First-principles data

Ru(0001), with a quarter layer of O in hcp hollows (2×2), surface Ru atom (bonded to O and 9 Ru, and to N of the adsorbate; 1.0 Å below the adsorbate-free surface's top heavy atom) beside intact adsorbed SiH2(NEt2)2, coverage 0.57 per nm² by RPBE ΔSCF on r²SCAN+rVV10 geometries (remark: its lab check passed, but had no case like this; partly dissociated, with a bond stretched by over 18%; at best metastable, as a reacted form is lower; a bond of the surface opens) => core-level Ru 3d5/2 binding energy (from the Fermi level, calibrated to one measured line) 280.14 eV, core-level Ru 3d5/2 binding-energy shift (relative to the substrate's own line) 0.14 eV